Computed values

* orthorhombic iridium palladium platinum oxide (Ir2PdPtO8) (Immm): MACE-MPA-0 (machine-learned potential) (remark: doubtful: the cell and its end members may not have kept one structure) energy of mixing from IrPdO4 and IrPtO4 in the Cmmm structure 0.228 meV/atom